DFT (PBEsol) predicts that a slab model of the (001) surface of Mg₂Zr₂Zn (around 10 Å in thickness, indices relative to the ordered structure's axes, outermost Mg exchanged for Cd) has a density of states within about 0.2 eV of the Fermi level of 0.658 states/eV per atom. HSE03 gives a (010)-oriented IrCu surface [C2/m, #12] (thickness t = 8.0 Å) a density of states within about 0.2 eV of the Fermi level of 0.604 states/eV per atom. HLE17 predicts that the (110) surface of Sc3AuAl2 [P4/mmm] (4.8 Å film) has a density of states within about 0.2 eV of the Fermi level of 1.326 states/eV per atom. r2SCAN meta-GGA gives a slab model of the (100) surface of Ta₇Mo (t_film ≈ 9 Å, surface ∥ parent {110}_cubic, outermost Mo → Mn) a density of states within about 0.2 eV of the Fermi level of 1.098 states/eV per atom. DFT (PBEsol) gives the (110) surface of Mg4Au3Ga [P4/mmm] (4.6 Å film) a density of states within about 0.2 eV of the Fermi level of 0.397 states/eV per atom. DFT (PBEsol) gives Sc₃S₂ [R3̄m, #166] a density of states within about 0.2 eV of the Fermi level of 0.956 states/eV per atom, a shear modulus (Hill average) of 47.96 GPa, a Young's modulus (Hill average) of 122.0 GPa, an elastic constant C11 of 160.6 GPa, an elastic constant C12 of 35.24 GPa and an elastic constant C13 of 64.36 GPa. DFT (PBEsol) gives a (100)-oriented CaPd₂Sb surface [Pnma, #62] (thickness t = 11.3 Å) a density of states within about 0.2 eV of the Fermi level of 0.562 states/eV per atom. DFT (PBEsol) gives Pt₂PdGe₄ [R3̄m, #166] a density of states within about 0.2 eV of the Fermi level of 0.339 states/eV per atom. vdW-DF3-opt1 predicts that a (001)-oriented V₃Ru surface [Cmcm, #63] (thickness t = 4.2 Å) has a density of states within about 0.2 eV of the Fermi level of 1.501 states/eV per atom. r2SCAN meta-GGA gives a (110)-oriented Mg₅Ni surface [P4/mmm, #123] (thickness t = 8.8 Å) a density of states within about 0.2 eV of the Fermi level of 0.525 states/eV per atom. r2SCAN meta-GGA gives LaAuZn₂Ge [I4mm, #107] a density of states within about 0.2 eV of the Fermi level of 0.389 states/eV per atom. r2SCAN meta-GGA gives a (112̄0)-oriented MgHfAs₂ surface [R3̄m, #166] (thickness t = 9.5 Å) a density of states within about 0.2 eV of the Fermi level of 0.203 states/eV per atom. r2SCAN meta-GGA gives a (112̄0)-oriented Sr₂CuSi surface [R3m, #160] (thickness t = 4.2 Å) a density of states within about 0.2 eV of the Fermi level of 0.633 states/eV per atom. DFT (PBEsol) predicts that a (110)-oriented Zr₄TiN₅ surface [I4/m, #87] (thickness t = 15.1 Å) has a density of states within about 0.2 eV of the Fermi level of 0.397 states/eV per atom. HSE06 hybrid DFT gives a (001) film of Y2Sb (about 8 Å thick, with Lu for the outermost Y) a density of states within about 0.2 eV of the Fermi level of 0.662 states/eV per atom. r2SCAN+SOC predicts that a (100)-oriented TaWN surface [P4/nmm, #129] (thickness t = 4.6 Å) has a density of states within about 0.2 eV of the Fermi level of 0.657 states/eV per atom. DFT-LDA predicts that a (110)-oriented Nb₄N₅ surface [I4/m, #87] (thickness t = 9.7 Å) has a density of states within about 0.2 eV of the Fermi level of 0.233 states/eV per atom. LDA (VWN) predicts that Ta2MnFe [Fm-3m] has a density of states within about 0.2 eV of the Fermi level of 0.784 states/eV per atom, a mean Fermi velocity of 3.298 10⁵ m/s, a spin polarisation near the Fermi level of 59.96 % and a largest spin moment on one atom of 0.837 μB. DFT (PBEsol) predicts that a (010)-oriented PuNiC₂ surface [Amm2, #38] (thickness t = 4.5 Å) has a density of states within about 0.2 eV of the Fermi level of 2.014 states/eV per atom, a spin polarisation near the Fermi level of 79.05 % and a largest spin moment on one atom of 4.449 μB. DFT (PBEsol) gives a (101̄0)-oriented MgYAl surface [P6₃/mmc, #194] (thickness t = 13.1 Å) a density of states within about 0.2 eV of the Fermi level of 0.815 states/eV per atom. r2SCAN meta-GGA predicts that Nb₃PdS₆ [R3̄, #148] has a density of states within about 0.2 eV of the Fermi level of 0.705 states/eV per atom. DFT (PBEsol) predicts that Nb2CN [P-6m2] has a density of states within about 0.2 eV of the Fermi level of 0.421 states/eV per atom. WC predicts that TaPt₈ [I4/mmm, #139] has a density of states within about 0.2 eV of the Fermi level of 0.875 states/eV per atom. HISS gives a (112̄0)-oriented IrCo₂NiGa₄ surface [R3̄m, #166] (thickness t = 4.1 Å) a density of states within about 0.2 eV of the Fermi level of 0.280 states/eV per atom and a largest spin moment on one atom of 1.904 μB. TM gives a slab model of the (001) surface of Sc₃GeS₂ (t_film ≈ 11 Å, surface ∥ parent {110}_cubic, outermost Sc → Al) a density of states within about 0.2 eV of the Fermi level of 0.420 states/eV per atom. HSE06 hybrid DFT gives a (100)-oriented TiAlN surface [I4̄m2, #119] (thickness t = 8.3 Å) a density of states within about 0.2 eV of the Fermi level of 0.354 states/eV per atom. DFT (PBEsol) predicts that the (100) surface of Co2Pt2Cu3 [C2/m] (10.2 Å film) has a density of states within about 0.2 eV of the Fermi level of 1.109 states/eV per atom, a spin polarisation near the Fermi level of -64.32 % and a largest spin moment on one atom of 1.842 μB. HSE06 hybrid DFT gives the (101) surface of MoPt5Cu4 [P4/mmm] (5.4 Å film) a density of states within about 0.2 eV of the Fermi level of 0.460 states/eV per atom. HSE06 hybrid DFT predicts that a (110)-oriented C1b MnRhSb surface (thickness t = 8.5 Å) has a density of states within about 0.2 eV of the Fermi level of 0.434 states/eV per atom, a spin polarisation near the Fermi level of 11.75 % and a largest spin moment on one atom of 4.452 μB. HSE06 hybrid DFT predicts that NiAs-type niobium monosulfide has a density of states within about 0.2 eV of the Fermi level of 0.537 states/eV per atom and a mean Fermi velocity of 6.933 10⁵ m/s. mBEEF predicts that NbCo [Pnma, #62] has a density of states within about 0.2 eV of the Fermi level of 0.598 states/eV per atom. HSE06 hybrid DFT predicts that a slab model of the (100) surface of LuFe₄Ge₂ (around 10 Å in thickness) has a density of states within about 0.2 eV of the Fermi level of 0.406 states/eV per atom, a spin polarisation near the Fermi level of -16.94 % and a largest spin moment on one atom of 3.136 μB.